ωB97M-V/SMD//B3LYP-D4 with no outer waters run on aqueous [TeO(C₂H₃O₂)₂(OH)₃]⁻ ion, octahedral, singlet, ligand bound by 2 carboxyl O; ligand, in any protonation state: acetate finished: ε_HOMO = -10.531 eV, lowest virtual orbital energy εL (possibly a diffuse state) = -0.546 eV, implicit solvation energy = -287.0 kJ/mol, μ (center-of-mass origin) = 12.67 D
ωB97M-V/SMD//B3LYP-D4 with no outer waters run on aqueous [WF3(OH)2(H2O)]⁻, octahedral, triplet (remark: a species may have a lower form) finished: ε_HOMO = -7.034 eV, lowest virtual orbital energy εL (possibly a diffuse state) = 0.762 eV, implicit solvation energy = -394.4 kJ/mol, μ (center-of-mass origin) = 14.76 D
ωB97M-V/SMD//B3LYP-D4 with no outer waters run on [Co(C₃H₃O₄)(H₂O)₅]²⁺ complex in water, octahedral, singlet, ligand bound by 1 carboxyl O, protonated at carboxyl O; ligand, in any protonation state: malonate finished: ε_HOMO = -11.172 eV, lowest virtual orbital energy εL (possibly a diffuse state) = -1.109 eV, implicit solvation energy = -907.3 kJ/mol, μ (center-of-mass origin) = 11.28 D
ωB97M-V/SMD//B3LYP-D4 with no outer waters run on [Al(C₆H₁₅NO₃)(H₂O)₅]³⁺(aq), octahedral, singlet, ligand bound by 1 alcohol O, protonated at alcohol O ×2 and amine N; ligand, in any protonation state: triethanolamine finished: ε_HOMO = -10.177 eV, lowest virtual orbital energy εL (possibly a diffuse state) = 0.354 eV, implicit solvation energy = -1606.8 kJ/mol, μ (center-of-mass origin) = 7.39 D
ωB97M-V/SMD//B3LYP-D4 with no outer waters run on [WO₂(C₂H₃O₂)(OH)(H₂O)₂] species in an aqueous medium, distorted octahedral, singlet, ligand bound by 1 carboxyl O; ligand, in any protonation state: acetate finished: ε_HOMO = -10.842 eV, lowest virtual orbital energy εL (possibly a diffuse state) = 0.579 eV, implicit solvation energy = -155.4 kJ/mol, dipole moment μ = 11.78 D
ωB97M-V/SMD//B3LYP-D4 with no outer waters run on [Ti(C₅H₇O₂)₂(H₂O)₂]²⁺ complex in water, octahedral, singlet, ligand bound by 4 carbonyl O; ligand, in any protonation state: acetylacetonate finished: ε_HOMO = -9.906 eV, lowest virtual orbital energy εL (possibly a diffuse state) = -1.714 eV, implicit solvation energy = -730.8 kJ/mol, μ (center-of-mass origin) = 8.36 D
ωB97M-V/SMD//B3LYP-D4 with no outer waters run on aqueous [Ta(C9H6NO)(OH)4], distorted octahedral, singlet, ligand bound by 1 phenolic O and 1 ring N; ligand, in any protonation state: 8-hydroxyquinolinate finished: ε_HOMO = -8.253 eV, lowest virtual orbital energy εL (possibly a diffuse state) = -0.106 eV, implicit solvation energy = -95.5 kJ/mol, dipole moment μ = 9.91 D
ωB97M-V/SMD//B3LYP-D4 with no outer waters run on [Ta(C₆H₁₂NO₃)(OH)₂] species in an aqueous medium, distorted octahedral, singlet, ligand bound by 3 alcohol O and 1 amine N; ligand, in any protonation state: triethanolamine finished: ε_HOMO = -9.672 eV, lowest virtual orbital energy εL (possibly a diffuse state) = 0.837 eV, implicit solvation energy = -90.2 kJ/mol, dipole moment μ = 9.57 D
ωB97M-V/SMD//B3LYP-D4 with no outer waters run on aqueous [AsO(C2H4NO2)2(OH)2]⁻, trigonal bipyramidal, singlet, ligand bound by 2 amine N; ligand, in any protonation state: glycinate finished: ε_HOMO = -10.004 eV, lowest virtual orbital energy εL (possibly a diffuse state) = 0.735 eV, implicit solvation energy = -337.8 kJ/mol, μ (center-of-mass origin) = 6.62 D
ωB97M-V/SMD//B3LYP-D4 with no outer waters run on aqueous [Ca(C4H5O6)(H2O)7]⁺, square antiprismatic, singlet, ligand bound by 1 carboxyl O, protonated at alcohol O ×2 and carboxyl O; ligand, in any protonation state: L-tartrate finished: ε_HOMO = -10.172 eV, lowest virtual orbital energy εL (possibly a diffuse state) = 0.407 eV, implicit solvation energy = -421.4 kJ/mol, μ (center-of-mass origin) = 25.09 D
ωB97M-V/SMD//B3LYP-D4 with no outer waters run on aqueous [Cu(NH3)4(H2O)]³⁺, square pyramidal, singlet finished: ε_HOMO = -12.218 eV, lowest virtual orbital energy εL (possibly a diffuse state) = -3.229 eV, implicit solvation energy = -1935.4 kJ/mol, μ (center-of-mass origin) = 2.29 D
ωB97M-V/SMD//B3LYP-D4 with no outer waters run on [Au(HSO₄)(H₂O)₃]²⁺ complex in water, square planar, singlet, ligand bound by 1 sulfuryl O, protonated at sulfuryl O; ligand, in any protonation state: sulfate finished: ε_HOMO = -12.211 eV, lowest virtual orbital energy εL (possibly a diffuse state) = -3.142 eV, implicit solvation energy = -1112.1 kJ/mol, μ (center-of-mass origin) = 20.24 D